| Formula | Symmetry | Case | Functional | Remark | Result |
|---|---|---|---|---|---|
| tetragonal In4GeS3 | I4/mmm, tetragonal | (101) face, InS-terminated, with InS and InGe beneath | r2SCAN | - | work function 4.32 eV |
| ferroelectric orthorhombic hafnium dioxide | - | Si at the Hf position adjacent to Sr at the Hf position | r2SCAN | the host may rearrange around Si_Hf–Sr_Hf(0) | transition level above valence band (0/-2) 0.79 eV |
| monoclinic indium orthoniobate (InNbO4) | C2/m, monoclinic | (110) face, O-terminated, with O and In beneath, from the bulk band edges | r2SCAN | - | ionization energy 7.34 eV |
| rhombohedral barium orthoarsenate (Ba3(AsO4)2) | R-3m, rhombohedral | Mo at the As position | DD-RSH-CAM | - | transition level above valence band (+1/0) 5.51 eV; transition level below conduction band (+1/0) 2.80 eV; transition level above valence band (0/-1) 6.79 eV; transition level below conduction band (0/-1) 1.53 eV |
| tetragonal K2Na4Be2O5 | P42/mnm, tetragonal | Ba at the K position, in the growth that favours it most | r2SCAN with HSE06 band edges | further charges may be stable | formation energy with Fermi level at valence band top (charge +1) -2.39 eV; formation energy with Fermi level at valence band top (charge 0) 1.61 eV |
| 4H-SiC | P63mc | B on Si's site next to F on C's site | HSE06 | - | net spin moment (charge +2) 0 μB; net spin moment (charge 0) 0 μB |
| triclinic Rb3Pr3P4S16 | P-1, triclinic | native Rb interstitial | DD-RSH-CAM | further charges may be stable; 4f levels left out | transition level above valence band (+1/0) 3.74 eV; transition level below conduction band (+1/0) 0.41 eV |
| orthorhombic Pd5Ga3 | Pbam, orthorhombic | (100) face, Pd-terminated, with Ga beneath | r2SCAN | - | tensile surface stress averaged over directions 1.1 N/m |
| zinc-blende gallium(III) arsenide | - | Ce at the Ga position | r2SCAN with HSE06 band edges | - | transition level above valence band (+1/0) 0.26 eV; transition level below conduction band (+1/0) 1.09 eV |
| Nd3Au3Bi4 | I-43d | (211) surface, ending in Bi over Nd, from the bulk band edges | HSE06 | 4f levels left out | electron affinity 3.53 eV |
| Ag2GaBS4 | I-4 | (102) surface, ending in S over Ag2GaBS, from the bulk band edges | r2SCAN | - | ionization energy 5.95 eV |
| tetragonal PbTe3 | P4/mmm, tetragonal | (001) face, terminated by half a layer of PbTe, with 2 Te beneath | r2SCAN+rVV10 | - | surface energy 0.40 J/m² |
| half-Heusler TaCoSn | F-43m, cubic | Ge at the Sn position, in the growth that favours it most | r2SCAN with HSE06 band edges | - | formation energy with Fermi level in mid gap 0.24 eV |
| rhombohedral lithium hexafluorotantalate (LiTaF6) | R-3, rhombohedral | (11-26) face, F-terminated, with 2 F beneath | r2SCAN | - | surface energy 0.22 J/m² |
| orthorhombic ordered Mg0.75Cd0.25O | Pmn21, orthorhombic | (110) face, CdO-terminated, with MgO beneath, from the bulk band edges | r2SCAN | - | ionization energy 6.02 eV |
| rhombohedral Y3Mg2TiS8 | R-3m, rhombohedral | (0001) face, terminated by half a layer of Ti, with Mg beneath | r2SCAN | - | tensile surface stress averaged over directions -0.7 N/m |